DFT results

monoclinic Bi$_3$SbTe$_6$ (space group Cm, monoclinic)
functional: PET-OMAD-S+D3(BJ) (machine-learned potential)
volume: 32 Å³/atom

orthorhombic Mg$_2$PbSnS$_4$ (space group Pmm2, orthorhombic), in the unit cell of Mg$_2$PbSnSe$_4$
functional: hybrid DFT (HSE06)
mean distance to the nearest neighbour: 2.672 Å
mean distance from the S site to its 6 nearest neighbours: 2.926 Å